GFN1-xTB (tight binding) predicts that sulfur incorporated on the selenium sublattice in tetragonal Pt2AgSe4 (I41/amd, tetragonal) (1 out of 16) has a density of states within about 0.4 eV of the Fermi level of 0.491 states/eV per atom.

MACE-MPA-0+D3(BJ) (machine-learned potential) predicts that tetragonal germanium disulfide (P42/nmc, tetragonal) has an elastic constant C44 of 2.01 GPa and a Poisson's ratio (Hill average) of 0.272.

DFT (PBEsol) gives a neutral silver-on-chromium antisite in orthorhombic AgCrTiS4 (I212121, orthorhombic) (supercell size: 28 atoms) a mean outward shift of the defect site's first shell of neighbours of 0.156 Å and a largest shift of a host atom of 0.292 Å.

HISS gives tetragonal Y5CuGa4 (101) (P4/mmm, tetragonal) (6.8 Å thick) a work function of 3.6 eV.

DFT-LDA predicts that Sc6ZnAl5 (Cmmm) has a density of states within about 0.4 eV of the Fermi level of 0.531 states/eV per atom.

DFT (PBEsol) predicts that orthorhombic Ga3NP2 (010) (Imm2, orthorhombic) (16.4 Å thick) has an electron affinity of 4.9 eV.

DFT (PBEsol) predicts that the neutral silicon vacancy in tetragonal TaSi2C3 (I-4m2, tetragonal) (30-atom supercell, referenced to the pure elements) has a defect formation energy of 3.9 eV.

vdW-DF-cx predicts that lead incorporated on the manganese sublattice in CsCl-type NiMn (1 out of 16) (remark: doubtful: it includes the strain energy of another functional's geometry) has a substitution energy of 1.1 eV.

HSE06 hybrid DFT predicts that tetragonal Hf2Zr3N5 (110) (I4/mmm, tetragonal) (9.1 Å thick) (remark: doubtful) has a work function of 1.8 eV.

r2SCAN meta-GGA predicts that cadmium incorporated on the niobium sublattice (5-fold site) in γ-Nb4N3 (I4/mmm, tetragonal) (1 out of 20) has a density of states within about 0.4 eV of the Fermi level of 0.380 states/eV per atom.

HISS+SOC gives orthorhombic Pd2Al (100) (Pnma, orthorhombic) (10.8 Å thick) a calculated band gap of 0.0 eV.

HSE06 hybrid DFT gives Zn substituting for Zr in cubic BaZrO3 (Pm-3m) (1 in 8) (remark: doubtful: the moment doesn't fit the electron count, so bands are partly filled on this k-mesh) a calculated widest gap near the Fermi level of 4.247 eV, a calculated gap between filled and empty levels of 0.000 eV, a net spin moment of the cell of 0.750 μB and a largest spin moment on one atom of 0.068 μB. In the lab, undoped BaZrO3 (cubic perovskite, Pm-3m) shows a band gap of 5.3 eV.

r2SCAN+D3(BJ) gives the neutral gallium vacancy (next to 1 In and 3 S) in trigonal InGa3Se2S2 (P-3m1, trigonal) (supercell size: 48 atoms) (remark: doubtful) a net spin moment of the cell of 0.375 μB and a largest spin moment on one atom of 0.031 μB.

DFT (PBEsol) gives iron incorporated on the vanadium sublattice in D022 vanadium trialuminide (I4/mmm, tetragonal) (Fe doping level: 11.1%) a lattice constant a of 3.744 Å, a lattice constant c of 8.192 Å, a mean distance from the doped site to its 12 nearest neighbours of 2.722 Å and a change in volume per atom of -0.473 %.

DFT (PBEsol) predicts that trigonal LaMnSbO6 (11-20) (P312, trigonal) (7.7 Å thick) has a surface energy of 1.3 J/m².

rMS-RPBEl predicts that triclinic CuAgAl2STe3 (P1, triclinic) has a hole mass (harmonic mean over directions) of 0.352 m_e.

HSE06 hybrid DFT predicts that NaInSe2 (R-3m) has a lattice constant a of 3.991 Å, a lattice constant c of 20.99 Å, a density of 5.087 g/cm³, a mean distance to the nearest neighbour of 2.833 Å and a mean distance from In to its 6 nearest neighbours of 2.768 Å. Experimentally, NaInSe2 (R-3m) has a = 3.972, c = 20.89 Å (CsCl2I type).

DD-RSH-CAM predicts that a neutral chlorine self-interstitial in orthorhombic Cs4ClI3 (Cmmm, orthorhombic) (supercell size: 32 atoms) (remark: doubtful) has a calculated widest gap near the Fermi level of 3.560 eV.

r2SCAN meta-GGA gives indium incorporated on the cadmium sublattice (site 3 of 3) in monoclinic MgCd3Te4 (Pm, monoclinic) (1 out of 12) (remark: doubtful: the moment doesn't fit the electron count, so bands are partly filled on this k-mesh) a net spin moment of the cell of 0.750 μB and a largest spin moment on one atom of 0.186 μB.

r2SCAN+SOC gives orthorhombic TaW2Mo (010) (Imm2, orthorhombic) (9.0 Å thick) (remark: doubtful) a density of states within about 0.2 eV of the Fermi level of 0.595 states/eV per atom.

MACE-MPA-0 (machine-learned potential) gives monoclinic NiAu2Sn4 (C2/m, monoclinic) a volume of 23 Å³ per atom.

DFT (PBEsol) predicts that trigonal Ni2Ag2In5Bi (P3m1, trigonal) has a lowest optical phonon at the zone centre (negative if imaginary) of 37.88 cm⁻¹.

DD-r2SCANH predicts that silver incorporated on the lead sublattice (site 2 of 3) in monoclinic Pb3TiO5 (P21, monoclinic) (Ag doping level: 8.33%) has a calculated gap between filled and empty levels of 2.136 eV, a net spin moment of the cell of 1 μB and a largest spin moment on one atom of 0.501 μB.

DD-r2SCANH predicts that bismuth incorporated on the phosphorus sublattice in trigonal HgAsP (P3m1, trigonal) (1 out of 9) has a calculated widest gap near the Fermi level of 0.409 eV and a calculated gap between filled and empty levels of 0.409 eV.

r2SCAN meta-GGA gives neutral interstitial copper in orthorhombic Zn2SSe (Pmc21, orthorhombic) (32-atom supercell, referenced to the pure elements) a defect formation energy of 3.1 eV.

DFT-LDA gives tetragonal Al2TeSe4 (I4/m, tetragonal) (remark: doubtful: it includes the strain energy of another functional's geometry) an energy of formation of -0.6 eV per atom.

DFT (PBEsol) gives hexagonal plutonium tribromide (P63/m, hexagonal) (remark: doubtful) a density of states within about 0.4 eV of the Fermi level of 1.820 states/eV per atom and a spin polarisation near the Fermi level of 100 %.

DFT (PBEsol) gives cadmium incorporated on the indium sublattice in trigonal Pt2InS3 (P-3m1, trigonal) (Cd doping level: 25%) a density of states within about 0.4 eV of the Fermi level of 0.250 states/eV per atom.

DFT (PBEsol) predicts that palladium incorporated on the copper sublattice in cubic SrCuGe (P213, cubic) (1 out of 8) (remark: doubtful: the average over energy may be far from the value at the Fermi level itself, and can even change the other way) has a density of states within about 0.4 eV of the Fermi level of 0.481 states/eV per atom.

SOGGA gives the neutral cobalt vacancy (site 2 of 3) in tetragonal Co6AlGe (P4/mmm, tetragonal) (supercell size: 32 atoms) a density of states within about 0.4 eV of the Fermi level of 1.168 states/eV per atom, a spin polarisation near the Fermi level of -58.02 % and a largest spin moment on one atom of 1.654 μB.

r2SCAN meta-GGA gives tetragonal Ti5Te4 (I4/m, tetragonal) a density of states within about 0.4 eV of the Fermi level of 0.763 states/eV per atom.

LDA (VWN) predicts that Hf3Mo2Pd (Cmmm) has a density of states within about 0.2 eV of the Fermi level of 1.006 states/eV per atom.